Q: What does PBEsol give for hexagonal TiNiSi in P-62m, hexagonal (same cell size and shape as TiNiGa)?
A: The N(E) within ~0.2 eV of E_F is 0.910 states/eV per atom.

Q: What does r2SCAN give for cubic Ag3Zn in Pm-3m, cubic (same cell size and shape as Pt3Zn)?
A: The N(E) within ~0.2 eV of E_F is 0.244 states/eV per atom and the average v_F is 13.15 10⁵ m/s.

Q: What does PBE give for monoclinic CaZrPd4P4 in C2/m, monoclinic (ε_biax = +1% in the (100) plane)?
A: The N(E) within ~0.2 eV of E_F is 0.347 states/eV per atom, the strain energy is 1.314 meV per atom and the average of the two in-plane principal stresses (tension taken as positive) is 1.372 GPa.

Task: estimate the PBE result for γ-MoC in P-6m2 (-1% uniaxial strain along [0001]).
Answer: N(E) within ~0.2 eV of E_F 0.216 states/eV per atom, average v_F 5.623 10⁵ m/s, strain energy 2.700 meV per atom and uniaxial stress σ (positive in tension) -8.029 GPa